First-principles data

| Crystal | Case | Method | Remark | Shortest Si-Ru distance (adsorbate Si, surface Ru) [Å] | Nearest-neighbor distance from adsorbate Si to surface Si [Å] | Longest Si-H bond length in the adsorbate [Å] |
|---|---|---|---|---|---|---|
| SiH2 adsorbed on Ru/Si-terminated CsCl-type RuSi(110) precovered with 15.4 F per nm² | 0.97 nm² cell | rev-vdW-DF2 | the surface itself rearranges; the layer rearranges into a lower form than its reference; the search may have missed a lower arrangement of the layer; may include a further rebuilding of the surface; the layer is metastable | 2.49 | 2.93 | 1.49 |